Calculated properties

## Ca2MgAu2Ga3 (Cm)
r²SCAN results
formation energy per atom: -0.61 eV/atom

## ZrRh2Al5 (I4/mmm, No. 139)
r²SCAN results
formation energy per atom: -0.83 eV/atom

## Eu3Rh4Al12 (P63/mmc)
r²SCAN results
formation energy per atom: -0.79 eV/atom

## cesium tetrachlorogallate (Pnma, No. 62)
r2SCAN+rVV10 results
formation energy per atom: -1.85 eV/atom

## Sm2(C4O4)3·4H2O (P2_1/c, No. 14)
r2SCAN+rVV10 results
formation energy per atom: -1.17 eV/atom

## Nd(SeO3)Cl (Pnma, No. 62)
r²SCAN results
formation energy per atom: -2.19 eV/atom

## YScPd2Ga2 (P-3m1, No. 164)
r²SCAN results
formation energy per atom: -0.91 eV/atom

## SnRuIrO6 (P4_2nm, No. 102)
r²SCAN results
formation energy per atom: -1.28 eV/atom

## Ba2In2Al (C2/m, No. 12)
r²SCAN results
formation energy per atom: -0.49 eV/atom

## Sc3Au11 (Immm, No. 71)
r²SCAN results
formation energy per atom: -0.44 eV/atom

## Sc3Zr3FeSb2 (P-62m, No. 189)
r²SCAN results
formation energy per atom: -0.54 eV/atom

## CoSnSe3 (P21/m)
r2SCAN+rVV10 results
formation energy per atom: -0.32 eV/atom